DFT results

1. bare (100) face of TiN, reaction [C4H9S]* + Mo(NtBu)2(NMe2)2 → NMe2* + [C4H9S]Mo(NtBu)2(NMe2) (Mo(NtBu)2(NMe2)2 = bis(tert-butylimido)bis(dimethylamido)molybdenum) at a full inhibitor layer of butanethiol (bound by BuSH → C4H9S* + ½ H2; 5.6 per nm²), 1.78 nm² of surface per supercell: rev-vdW-DF2//r2SCAN+rVV10 (remark: not checked against measurements; from a constrained structure, not a true saddle; the reference layer relaxed to a lower form) transition-state level, with the zero of energy at the separated reactants 8.24 eV, energy barrier with respect to the adsorbed state 8.75 eV